Calculated properties

We ran DD-RSH-CAM on W on In's site in InAl3P4 (space group P-43m) (an ordered alloy) (remark: spin-orbit coupling matters here, and is left out; less sure for a partly filled d or f shell; a charge may not be stable) and found that its E(2+/1+) - E_VBM is 0.03 eV and its E_CBM - E(2+/1+) is 2.52 eV.

We ran DD-r2SCAN on substitutional zirconium on the aluminum site neighboring substitutional magnesium on the aluminum site in w-aluminum nitride (ground-state configuration in each charge state) (remark: its two charges lie on unlike sites or axes; not checked against measurements) and found that its E(1+/0) - E_VBM is 0.70 eV, its dε(+1/0)/dP, referenced to the VBM is -7 meV/GPa and its pressure coefficient of EC − ε(+1/0) is 50 meV/GPa.

We ran DD-r2SCAN on Cl on O's site next to interstitial F in monoclinic ZrO2 (space group P21/c) (in its lowest form at each charge) (remark: not checked against measurements) and found that its E(2+/0) - E_VBM is 1.72 eV, its dε(+2/0)/dP, referenced to the VBM is -34 meV/GPa and its pressure coefficient of EC − ε(+2/0) is 36 meV/GPa.

When substitutional platinum on the lanthanum site in hexagonal lanthanum oxide is calculated with r2SCAN with HSE06 band edges (remark: spin-orbit coupling matters here, and is left out; less sure for a partly filled d or f shell; r2SCAN misplaces the host's 4f levels; the host's gap may be too narrow), the E(1-/3-) - E_VBM is 3.33 eV and the E_CBM - E(1-/3-) is 1.95 eV.

We ran DD-r2SCAN on substitutional manganese on the gallium site neighboring substitutional cadmium on the gallium site in alpha-gallium nitride (ground-state configuration in each charge state) (remark: not checked against measurements) and found that its E(0/1-) - E_VBM is 1.52 eV, its dε(0/-1)/dP, referenced to the VBM is 14 meV/GPa and its pressure coefficient of EC − ε(0/-1) is 24 meV/GPa.

When substitutional nickel on the gallium site in GaAl3P4 (space group P-43m, cubic) (alloy with ordered site occupancies) is calculated with r2SCAN with HSE06 band edges (remark: less sure for a partly filled d or f shell; a charge may not be stable; this method missed its lab check), the E(1-/2-) - E_VBM is 2.02 eV and the E_CBM - E(1-/2-) is 0.29 eV.

We ran DD-RSH-CAM on substitutional strontium on the silicon site in silicon carbodiimide nitride (space group Aea2, orthorhombic) and found that its E(4+/2+) - E_VBM is 1.22 eV, its E_CBM - E(4+/2+) is 6.24 eV, its E(2+/0) - E_VBM is 1.64 eV, its E_CBM - E(2+/0) is 5.82 eV, its E(0/1-) - E_VBM is 2.14 eV and its E_CBM - E(0/1-) is 5.32 eV.

We ran HSE06 on a hydrogen interstitial neighboring substitutional silicon on the hafnium site in monoclinic hafnium oxide (space group P2_1/c, monoclinic) (total magnetic moment 1 μB for q = 0 and 0 μB for q = -1) (remark: one charge is never the lowest (negative U)) and found that its E(0/1-) - E_VBM is 2.39 eV and its E_CBM - E(0/1-) is 3.33 eV.

We ran HSEsol on substitutional lithium on the magnesium site neighboring substitutional gallium on the magnesium site in B1 magnesium oxide (ground-state configuration in each charge state) (remark: one charge would lose its carrier to a band; not checked against measurements) and found that its E(1+/0) - E_VBM is -0.02 eV, its dε(+1/0)/dP, referenced to the VBM is -8 meV/GPa and its pressure coefficient of EC − ε(+1/0) is 71 meV/GPa.

We ran r2SCAN on the oxygen vacancy neighboring substitutional nitrogen on the oxygen site in β-gallium oxide (on O bonded to 3 Ga at 1.91 Å on average and O bonded to 4 Ga at 2.01 Å on average, magnetization 1 μB per cell at charge 0 and 0 μB per cell at charge -1, not the lowest-energy form at charge -1) (remark: one charge is never the lowest (negative U); this method missed its lab check) and found that its E(0/1-) - E_VBM is 2.42 eV and its E_CBM - E(0/1-) is 0.60 eV.

When interstitial Ag in WO3 (space group P21/c) is calculated with DD-RSH-CAM (remark: a lower state may be missing; less sure for a partly filled d or f shell; this method missed its lab check), the E(3+/2+) - E_VBM is 0.70 eV, the E_CBM - E(3+/2+) is 3.16 eV, the E(2+/1+) - E_VBM is 1.08 eV and the E_CBM - E(2+/1+) is 2.78 eV.

When a tantalum interstitial in hafnium silicate (space group I4_1/amd, tetragonal) is calculated with r2SCAN with HSE06 band edges (remark: a lower state may be missing; spin-orbit coupling matters here, and is left out; less sure for a partly filled d or f shell; a charge may not be stable; the host's gap may be too narrow), the E(1+/0) - E_VBM is 5.16 eV, the E_CBM - E(1+/0) is 2.09 eV, the E(0/1-) - E_VBM is 5.27 eV and the E_CBM - E(0/1-) is 1.97 eV.

When an additional calcium atom in the amorphous Al3O3N matrix (energetically preferred site of each cell, arithmetic mean over cells) is calculated with DD-PBE0 on r2SCAN geometries (remark: not checked against measurements; a learned potential made the glass; a charge between them is left out, as it didn't stay on the guest), the E(2+/0) - E_VBM is 4.18 eV.

We ran r2SCAN+rVV10 on CH3 substituting for Se in freestanding monolayer 2H-MoSe2 (remark: the same atoms are lower as another defect; such values missed their lab check) and found that its E(1+/0) - E_VBM is 0.83 eV, its E_CBM - E(1+/0) is 0.74 eV, its defect level ε(+1/0) with respect to the vacuum level is -4.75 eV, its E(0/1-) - E_VBM is 1.64 eV, its E_CBM - E(0/1-) is -0.07 eV and its defect level ε(0/-1) with respect to the vacuum level is -3.94 eV.

We ran HISS on the carbon vacancy neighboring substitutional nitrogen on the carbon site in 4H-silicon carbide (space group P6_3mc, hexagonal) (on a hexagonal C lattice site and a quasi-cubic C lattice site, respectively, total spin moment 1 μB in the +2 charge state and 0 μB in the +1 charge state) (remark: the pair isn't bound at some charges; this method missed its lab check) and found that its E(2+/1+) - E_VBM is 1.65 eV and its E_CBM - E(2+/1+) is 2.04 eV.

When a fluorine interstitial in Ge4SeS3 (space group P-1, triclinic) (alloy with ordered site occupancies) is calculated with r2SCAN+rVV10 with HSE06 band edges (remark: a lower state may be missing), the E(1+/1-) - E_VBM is 0.89 eV and the E_CBM - E(1+/1-) is 0.72 eV.